When interstitial F in Pr5Si2O8(SeO3)3F [P-1] is calculated with r²SCAN with HSE06 band edges (remark: 4f levels left out), the (+/−) CTL above the VBM is 1.50 eV and the (+/−) CTL below the CBM is 4.09 eV.

We ran RPA+ on HSE06's orbitals on S migration by the interstitial mechanism in SiC (3C, charge +2) (remark: this method missed its lab check) and found that its energy barrier for migration in three dimensions is 2.39 eV.